First-principles data

| crystal | space group | case | method | remark | result |
|---|---|---|---|---|---|
| YScZn6 | #123 | neutral Y-on-Sc antisite defect, 32-atom cell, from the pure elements | DFT-r2SCAN | - | defect formation energy 0.0 eV |
| Cs2CaCd2O4 | #12 | substitutional As on the O site (6-fold site), 1 in 12 | AM05 | - | net spin moment of the cell 1 μB; largest spin moment on one atom 0.679 μB |
| YNiAl5 | #123 | - | DFT-r2SCAN | - | density of states within about 0.4 eV of the Fermi level 0.300 states/eV per atom |
| NbW4S10 | #8 | neutral S vacancy (site 3 of 10), 30-atom cell | GFN1-xTB (tight binding) | - | density of states within about 0.4 eV of the Fermi level 0.399 states/eV per atom |
| MnTeMoO6 | #18 | 2D sheet, 2 layers | DFT-r2SCAN | not the ground state | ionization energy 6.4 eV |
| Hf2TiTaN | #123 | substitutional Zr on the Hf site, 1 in 12 | optPBE-vdW | - | density of states within about 0.4 eV of the Fermi level 0.765 states/eV per atom |
| CrNi3 | #123 | - | DFT-HSE06 | - | density of states within about 0.4 eV of the Fermi level 0.801 states/eV per atom |
| Hf3Si2 | #127 | substitutional Pb on the Hf site (6-fold site), 1 in 18 | DFT-PBEsol | - | density of states within about 0.4 eV of the Fermi level 0.594 states/eV per atom |
| Ta3Ge2 | P4/mbm | (100) surface, 10.2 Å film | DFT-HSE06 | - | density of states within about 0.2 eV of the Fermi level 0.358 states/eV per atom |
| ordered SnS0.2Se0.8 (001) surface | #139 | 14.8 Å film | DFT-HSE06 | - | ionization energy 4.0 eV |
| Ti3Nb2Al2 | #166 | - | PET-OMat-S (machine-learned potential) | - | bulk modulus 122 GPa |
| TaNiPt | Pmmn | - | optB88-vdW | - | density of states within about 0.4 eV of the Fermi level 0.634 states/eV per atom |
| Ti6Ru5Ir | Immm | (001) surface, 12.9 Å film | optB88-vdW | - | density of states within about 0.2 eV of the Fermi level 0.649 states/eV per atom |
| Sr2HfPtO6 | #12 | neutral Sr vacancy, 30-atom cell | DFT-HSE06 | doubtful: the run may have ended in a false, metastable or unconverged electronic or spin state | theoretical widest gap near the Fermi level 2.889 eV; theoretical gap between filled and empty levels 0.000 eV |
| Sn5Te7 | #164 | substitutional P on the Te site (site 1 of 4), 1 in 21 | rev-vdW-DF2 | doubtful: it includes the strain energy of another functional's geometry | substitution energy 0.9 eV |
| Ca2Cu3ZnGa4 | #115 | neutral Ca-on-Ga antisite defect (site 2 of 3), 30-atom cell | HISS | - | density of states within about 0.4 eV of the Fermi level 0.319 states/eV per atom |